formula; space group; method; bulk elastic modulus [GPa]
CsRbCaFeH6; P3m1; PBEsol; 16
Mo2Ir3Zn; P4/mmm; MACE-MPA-0 (machine-learned potential); 275
BaZnPb2; I4/mmm; PBEsol; 39
Cs2KIrO6; Fm-3m; PBEsol; 40